{"compound": "ordered HMg₀.₅Hg₀.₅OF", "space_group": "Pm", "method": "PBEsol", "remark": "doubtful: the cell and its end members may not have kept one structure", "energy of mixing from HMgOF and HHgOF in the Pmn21 structure [meV/atom]": 12.07}